quadruple perovskite CaCu3Mn4O12 (space group Im-3) by GGA-PBE → mass per unit volume 5.62 g/cm3, ΔE vs. competing phases 26 meV/atom, cohesive energy per atom 4.77 eV per atom
MgCaLiSiN₃ (space group C2/m, monoclinic) by HSE06 → computed minimum direct band gap 4.63 eV
Pb₄AuFr₃ (space group P-4m2, tetragonal) by r2SCAN+rVV10 → computed band-gap energy 0.15 eV
Cs2AgScF6 (space group Fm-3m) by r²SCAN → computed minimum direct band gap 4.49 eV
CoVNb₂P₂ (space group Pmc2₁, orthorhombic) by r²SCAN → ΔH_f -0.88 eV per atom
HfRh₂S₆ (space group P-31m, trigonal) by r2SCAN+D4 → magnetic moment per atom 0.00 Bohr magnetons per atom
PdSr₂Ge₂O₇ (space group C2/c, monoclinic) by r²SCAN → computed minimum direct band gap 1.71 eV
Cr₅NaSe₈ (space group C2/m, monoclinic) by r²SCAN → magnetic moment per atom 1.07 Bohr magnetons per atom